First-principles data

Within DFT-r2SCAN, ScSe in P-6m2 is found to have an elastic modulus C13 of 48.91 GPa, an elastic modulus C33 of 211.6 GPa, an elastic modulus C44 of 68.60 GPa, a Hill-averaged Poisson ratio of 0.228, a polycrystalline longitudinal sound velocity of 5.744 km s⁻¹ and a transverse wave speed cT in a polycrystalline solid of 3.409 km s⁻¹.
Within HISS, Mo4N3 in I4/mmm (remark: without LO-TO splitting) is found to have an ω_max(Γ) of 627 cm^-1.
ZrWPtS6 in P3m1 was studied in r2SCAN+rVV10, where its atomic volume equals 19.9 Å^3/atom.
Within DFT-PBEsol, SrRuP in P4/nmm (-2.4% biaxial strain parallel to (001)) is found to have a lowest zone-centre optic mode frequency (negative when imaginary) of 86.01 cm^-1.